Calculated properties

r2SCAN+U, quasi-harmonic to first order gives MgGaTi(PO4)3 (R3c) a coefficient of linear thermal expansion (CLTE) in the c direction at 300 K from r2SCAN with a Hubbard U correction of 9.0 10⁻⁶/K.